First-principles data

According to rSCAN, Li2PbGeSe3S [Cm] (remark: doubtful: it includes the strain energy of another functional's geometry) has an enthalpy of mixing ΔH_mix from the I-42m end members Li2PbGeSe4 and Li2PbGeS4 of -0.642 meV atom⁻¹.